DFT results

compound & system & method & remark & result \\
\hline
uncharged aqueous species [Hf(CH$_4$N$_2$O)(OH)$_4$(H$_2$O)] & octahedral, singlet, ligand bound by 1 carbonyl O; ligand, in any protonation state: urea & ωB97M-V/SMD//B3LYP-D4 with 12 explicit outer waters & - & total outer-water charge (IAO) -0.05 e \\
the bcc Mo(110) / 12.5 B atoms per nm² / bcc Mo(110) junction & listed from the bottom up, close-packed rows parallel & PBEsol + Landauer transport & the same calculation in r2SCAN missed its lab check on sharp joins of pure metals; an idealized interface & AR 1.67 fΩ m²; mean electron reflection probability 66.6 %; Landauer conductance divided by cross-sectional area 0.3989 ×10¹⁵ S/m² \\